Calculations on an atomically thin sheet of ordered W0.5Mo0.5S2 (+0.8% uniaxial strain along the shortest lattice vector) with HSE06@PBE yield a conduction band minimum below the vacuum level of 3.65 eV.

Calculations on an atomically thin sheet of InSbTe3 (biaxial in-plane strain ε = +0.8%) with PBEsol (remark: doubtful) yield a conduction band minimum below the vacuum level of 4.97 eV.

Calculations on an atomically thin sheet of ScSbTe3 with HSE06 (remark: doubtful: the k-points may have missed a band edge, or a crossing of bands) yield a conduction band minimum below the vacuum level of 3.25 eV.

Calculations on an atomically thin sheet of Hf2ZrS6 (biaxial in-plane strain ε = +0.75%) with HSEsol yield a conduction band minimum below the vacuum level of 5.01 eV.

With PBE, we obtain for an atomically thin sheet of ordered Hf0.5Ti0.5S2 a conduction band minimum below the vacuum level of 5.64 eV.

With PBE, we obtain for an atomically thin sheet of ordered ZrSe1.5S0.5 (biaxial in-plane strain ε = +1.5%) a conduction band minimum below the vacuum level of 5.17 eV.

Calculations on an atomically thin sheet of ordered WS1.5Se0.5 (biaxial in-plane strain ε = +2%) with rSCAN (remark: doubtful) yield a conduction band minimum below the vacuum level of 4.51 eV.

With r2SCAN, we obtain for an atomically thin sheet of indium(II) telluride (InTe) (in the InSe lattice) a conduction band minimum below the vacuum level of 3.41 eV.

With PBEsol, we obtain for an atomically thin sheet of ordered W0.5Mo0.5S1.75Se0.25 (biaxial in-plane strain ε = +1%) (remark: doubtful) a conduction band minimum below the vacuum level of 4.15 eV.

With optB88-vdW, we obtain for an atomically thin sheet of CdSb2SnS6 a conduction band minimum below the vacuum level of 5.22 eV.

Calculations on an atomically thin sheet of tungsten(IV) selenide (WSe2) with r2SCAN yield a conduction band minimum below the vacuum level of 3.69 eV.

With HSE06, we obtain for an atomically thin sheet of GeSb2STe3 (-0.8% uniaxial strain along the shortest lattice vector) (remark: doubtful) a conduction band minimum below the vacuum level of 4.07 eV.

With PBEsol, we obtain for an atomically thin sheet of ordered In0.5Ga0.5S0.5Se0.5 (biaxial in-plane strain ε = -1%) a conduction band minimum below the vacuum level of 4.13 eV.

With PBEsol, we obtain for an atomically thin sheet of zirconium(IV) selenide (ZrSe2) (uniaxial strain of +2.4% parallel to the shortest primitive vector, no Poisson relaxation) a conduction band minimum below the vacuum level of 5.17 eV.

With LAK, we obtain for a sheet of GeSe a conduction band minimum below the vacuum level of 3.03 eV.

Calculations on a sheet of SnGeS2Se2 (+2% uniaxial strain along a shortest lattice vector) with WC yield a conduction band minimum below the vacuum level of 5.70 eV.

With PW91, we obtain for an atomically thin sheet of calcium diiodide (CaI2) a conduction band minimum below the vacuum level of 2.87 eV.

Calculations on an atomically thin sheet of platinum disulphide (PtS2) with PBE yield a conduction band minimum below the vacuum level of 4.59 eV.

Calculations on an atomically thin sheet of ordered Sb2S1.5Se1.5 (biaxial in-plane strain ε = +2%) with LDA (remark: doubtful) yield a conduction band minimum below the vacuum level of 4.85 eV.

With PBE0@PBE, we obtain for an atomically thin sheet of gallium monosulfide (GaS) a conduction band minimum below the vacuum level of 3.14 eV.

Calculations on an atomically thin sheet of Mo3S4Se2 (biaxial in-plane strain ε = +0.5%) with HSE06@PBE (remark: doubtful) yield a conduction band minimum below the vacuum level of 3.82 eV.

Calculations on an atomically thin sheet of CoCrCl6 (uniaxial strain of +4% parallel to the shortest primitive vector, no Poisson relaxation) with LDA yield a conduction band minimum below the vacuum level of 5.53 eV.

With LDA, we obtain for an atomically thin sheet of ordered MoS0.5Se1.5 (remark: doubtful) a conduction band minimum below the vacuum level of 4.28 eV.

Calculations on an atomically thin sheet of ScInS3 (in the ScInSe3 lattice) with RPBE (remark: doubtful) yield a conduction band minimum below the vacuum level of 4.60 eV.

Calculations on an atomically thin sheet of gallium monotelluride (GaTe) (uniaxial strain of +3% in the sheet plane, transverse to the shortest primitive vector) with HSE06@PBE yield a conduction band minimum below the vacuum level of 3.78 eV.

Calculations on an atomically thin sheet of Sb2SeTe2 (-1.5% uniaxial strain along the shortest lattice vector) with PBE0@PBE (remark: doubtful) yield a conduction band minimum below the vacuum level of 3.74 eV.

With HSE06@PBE, we obtain for a sheet of Bi2Te2Se (+1% biaxial strain in its plane) a conduction band minimum below the vacuum level of 4.48 eV.

Calculations on an atomically thin sheet of ordered As2S0.5Se2.5 with rVV10 yield a conduction band minimum below the vacuum level of 4.62 eV.

Calculations on a sheet of ZrSnS2Se2 (+1% uniaxial strain along a shortest lattice vector) with optB88-vdW yield a conduction band minimum below the vacuum level of 6.02 eV.

Calculations on an atomically thin sheet of Cd2SbI with rSCAN (remark: doubtful) yield a conduction band minimum below the vacuum level of 3.95 eV.

Calculations on a sheet of Sc2Se2Te with rSCAN yield a conduction band minimum below the vacuum level of 4.67 eV.

Calculations on an atomically thin sheet of ordered Hf0.5Zr0.5SeTe (biaxial in-plane strain ε = +1.5%) with PBE yield a conduction band minimum below the vacuum level of 4.87 eV.